Calculated properties

SmMnSb2 (samarium manganese antimonide) (space group P4/nmm) | r2SCAN meta-GGA | bulk modulus B: 67 GPa
Mg3CrN4 (magnesium chromium nitride) (space group I-42m) | r²SCAN+rVV10 | calculated VBM–CBM gap: 1.77 eV
Ti3B4C2 (space group R-3m), (10-17) surface | r2SCAN meta-GGA | surface energy per unit area: 2.01 J m-2
Cu3Al4O8 (copper aluminum oxide) (space group P-1) | r²SCAN+U | largest site-resolved magnetic moment: 0.70 μB | μ0M: 0.00 T | energy of the lowest non-ferromagnetic order relative to the ferromagnetic state: -0.9 meV per magnetic atom
Zn19Hf20N40 (zinc hafnium nitride) (space group Cm) | r2SCAN meta-GGA | formation enthalpy: -1.13 eV atom⁻¹
RhIrSi2 (rhodium iridium silicide) (space group P2_1/m) | r2SCAN meta-GGA | crystal density: 10.52 g cm⁻³ | formation energy ΔEcp relative to the most competing phases: -5 meV atom⁻¹ | cohesive energy: 6.26 eV atom⁻¹ | DOS at EF: 0.35 per eV per atom
Zr3KO2N2 (space group R3m) | r2SCAN meta-GGA | cell volume per atom: 13.3 Å³/atom
In2Tl2AuPt3BaK (space group Pm) | DFT (PBEsol) | crystal density: 10.79 g cm⁻³ | formation energy ΔEcp relative to the most competing phases: 78 meV atom⁻¹ | DOS at EF: 0.47 per eV per atom
Zr24RuW7N48 (zirconium ruthenium tungsten nitride) (space group Cm) | r2SCAN meta-GGA | calculated VBM–CBM gap: 0.68 eV
PbCu2O4 (lead copper oxide) (space group P4/mnc) | r²SCAN+U | shear modulus of elasticity: 24 GPa | E: 65 GPa
CsTaO3 (cesium tantalum oxide) (space group Pbcm) | r2SCAN meta-GGA | shear modulus of elasticity: 8 GPa | E: 22 GPa
AcRh2Si2 (actinium rhodium silicide) (space group I4/mmm) | r2SCAN meta-GGA | net spin moment: 0.00 μB per atom
TlPa2O6 (space group P-3m1) | r²SCAN+rVV10 | formation enthalpy: -3.17 eV atom⁻¹
Mn7Ge4 (manganese germanide) (space group Cm) | r2SCAN meta-GGA | formation enthalpy: -0.12 eV atom⁻¹
CaCo2Pt2 (space group I4/mmm) | r2SCAN meta-GGA | largest site-resolved magnetic moment: 2.12 μB | μ0M: 0.61 T | magnitude of the spin polarization at the Fermi level: 74 % | energy of the lowest non-ferromagnetic order relative to the ferromagnetic state: 59 meV per magnetic atom
Tl4Ti3S14 (space group C2/c) | DD-RSH-CAM with spin-orbit coupling | calculated Eg^dir − Eg (DD-RSH-CAM): 0.05 eV
SrO (strontium oxide) (space group R-3m) | HSE06 hybrid DFT | calculated VBM–CBM gap: 4.62 eV [expt.: SrO (Fm-3m): band gap 5.8 eV]
2H-BaNiO3 (space group P63/mmc) | a learned potential, on slabs that it relaxed and DFT didn't | average surface energy of the equilibrium crystal shape from slabs relaxed with a machine-learned potential rather than DFT: 1.04 J m-2 | percentage area of the dominant form in the equilibrium habit, from slabs optimised with a machine-learned interatomic potential and not DFT: 66 % | flatness of the equilibrium crystal shape from slabs relaxed with a machine-learning potential rather than DFT: 1 | Wulff shape elongation (MLIP-relaxed slabs, no DFT relaxation): 2.09 | ECS sphericity from MLFF-relaxed slabs without DFT relaxation: 0.88
Ti-Cu-Au compound Ti3CuAu2 (space group Pmma) | r2SCAN meta-GGA | shear modulus of elasticity: 45 GPa | E: 123 GPa
Pb2SeI2 (space group R-3m) | HSE06+D3 | cell volume per atom: 34.9 Å³/atom
La12H(NH)(NH2)3As10 (space group P1) | r²SCAN+D4 | calculated minimum direct energy gap: 0.32 eV
Mo2Te3Se (space group Cmce) | r²SCAN+rVV10 | bulk modulus B: 40 GPa
CsIr2B2 (cesium iridium boride) (space group I4/mmm) | r²SCAN+rVV10 | cell volume per atom: 18.2 Å³/atom
B20 ReSi | r2SCAN meta-GGA | bulk modulus B: 266 GPa
Ta-Mn-Co compound TaMnCo2 (space group Fm-3m) | r2SCAN meta-GGA | average energy of a set of vacancies: 2.29 eV
MgTlLiNaSbSe4 (space group R3m) | r²SCAN+rVV10 | net spin moment: 0.00 μB per atom
Zn2BeSi3As6 (space group Fdd2), (101) face | r2SCAN meta-GGA (remark: may be polar) | surface energy per unit area: 0.95 J m-2
Mg2Os3Si (magnesium osmium silicide) (space group P6_3/mmc) | r2SCAN meta-GGA | net spin moment: 0.00 μB per atom
CaScGe (space group P4/nmm) | r2SCAN meta-GGA | cell volume per atom: 24.9 Å³/atom
FeRhIrGe (iron rhodium iridium germanide) (space group I-4m2) | r2SCAN meta-GGA | bulk modulus B: 238 GPa
Rh5Si4 (space group P21/m), (50-2) surface | r2SCAN meta-GGA | E_vac − EF: 4.75 eV
W-Mo-Ni-Pd compound WMo2Ni3Pd3 (space group Pbcm), (100) face, ISPIN = 1 | r2SCAN meta-GGA | E_vac − EF: 4.88 eV